Calculated properties

We ran SCAN on Zr₂SiGe (Fm3̄m, No. 225) (pressurized to 12 GPa) and found that its density of states within about 0.2 eV of the Fermi level is 1.158 states/eV per atom and its mean Fermi velocity is 3.609 10⁵ m/s.

We ran LAK on Fr₂TeCl₆ (Fm3̄m, No. 225) and found that its theoretical smallest direct gap is 3.114 eV.